Calculated properties

| crystal | space group | system | theory | remark | ionisation energy [eV] | expt. |
|---|---|---|---|---|---|---|
| indium monotelluride (InTe) | No. 160 | two-dimensional (2D) nanosheet, N = 2 layers | PBEsol+D3(BJ) | - | 5.03 | - |
| Sc2InN3 | No. 164 | (10-10) slab, thickness t = 11.2 Å | DFT (PBEsol) | - | 3.73 | - |
| GaAlP2 | Pmc21 | (010) surface, 6.7 Å film | DFT (PBEsol) | - | 5.53 | - |
| ordered Sn0.25Si0.25Ge0.5 | No. 122 | (110) slab, hydrogen-terminated film, 6.3 Å thick | DFT-LDA | - | 4.52 | - |
| monoclinic nickel(II) tungstate | - | (001) slab, thickness t = 4.9 Å | HSEsol | not the ground state | 8.38 | - |
| CuInSTe | No. 160 | (11-20) slab, thickness t = 8.4 Å | DFT (PBEsol) | - | 4.86 | - |
| GeAsSe | - | V_Ge⁰ center (site 1 of 2) in a sheet, 24-atom host supercell | HSEsol | - | 5.52 | - |
| aluminum nitride (AlN) | No. 187 | two-dimensional (2D) nanosheet, N = 2 layers | DFT (PBE) | doubtful | 5.55 | AlN (P63mc): ionisation energy = 9.5 eV (air-exposed epitaxial film, unchanged after sputter and anneal, synchrotron ARUPS) |
| monoclinic hafnia | No. 14 | (001) slab, thickness t = 7.9 Å | r2SCAN meta-GGA | - | 7.48 | - |
| CuBiTeSe | No. 26 | (010) slab, thickness t = 13.1 Å | PW91 | - | 4.70 | - |
| ordered Mg0.5Zn0.5O | No. 26 | (010) slab, thickness t = 17.0 Å | DFT-LDA | - | 6.73 | - |
| α-cristobalite germania | No. 92 | (001) slab, thickness t = 14.4 Å | HSE06@PBE | - | 9.39 | - |
| Mg2CdZnO4 | No. 99 | (110) slab, thickness t = 11.1 Å | DFT (PBEsol) | - | 4.78 | - |
| Y3AlO6 | No. 8 | (010) slab, thickness t = 3.5 Å | DFT (PBEsol) | - | 5.24 | - |
| Sc2F3Br3 | No. 146 | two-dimensional (2D) nanosheet, N = 5 layers | PBE+D3(BJ) | doubtful | 3.36 | - |
| tetragonal tungsten(VI) oxide | No. 130 | (100) slab, thickness t = 5.3 Å | DFT (PBE) | - | 8.38 | - |
| wurtzite AlP | P63mc | (10-10) surface, 13.4 Å film | DFT (PBEsol) | - | 5.70 | - |
| rock salt silver(I) chloride | No. 225 | (110) slab, thickness t = 21.2 Å | r2SCAN meta-GGA | - | 5.80 | AgCl (Fm-3m): ionisation energy = 6 eV (photoemission threshold) |
| vacancy-ordered double perovskite cesium tin(IV) chloride | - | (110) slab, thickness t = 3.7 Å | DFT (PBEsol) | - | 7.00 | - |
| In6Te2Se3S | Cm | sheet, 2 layers | PBE+D3(BJ) | - | 5.40 | - |
| beta-GaS | P63/mmc | sheet, 1 layer | r2SCAN meta-GGA | - | 6.56 | GaS (P63/mmc): ionisation energy = 6.5 eV |
| Sc2InAlN4 | No. 166 | (11-20) slab, thickness t = 4.7 Å | r2SCAN meta-GGA | - | 3.90 | - |
| Hg6Si2O7 | C2/m | sheet, 2 layers | PBE+D3(BJ) | - | 5.80 | - |
| Ge4H | - | two-dimensional (2D) nanosheet, chlorine replacing the outermost hydrogen | DFT (PBE) | - | 5.86 | - |
| wurtzite MgTe | P63mc | (10-10) surface, 7.9 Å film | DFT (PBE) | - | 5.83 | - |
| cubic cobalt diselenide | - | (001) slab, thickness t = 5.8 Å | DFT (PBE) | - | 4.89 | - |
| Ba2OS | No. 166 | (11-20) slab, thickness t = 8.3 Å | PBE+D3(BJ) | - | 3.08 | - |
| NbWReS6 | - | V_S⁰ center (next to 2 Nb and 1 W) in a sheet, 27-atom host supercell | DFT-LDA | - | 5.84 | - |
| α-potassium tetrahydroborate | No. 216 | (110) slab, thickness t = 9.4 Å | DFT-LDA | - | 6.60 | - |
| Ga4Te2SeS | - | two-dimensional (2D) nanosheet | DFT (PBEsol) | - | 5.48 | - |
| ordered Ge0.75Si0.25 | No. 186 | (10-10) slab, hydrogen-terminated film, 10.4 Å thick | HSE06@PBE | - | 4.78 | - |
| hafnium diselenide (HfSe2) | No. 194 | two-dimensional (2D) nanosheet, N = 2 layers | PBE+D3(BJ) | - | 6.07 | - |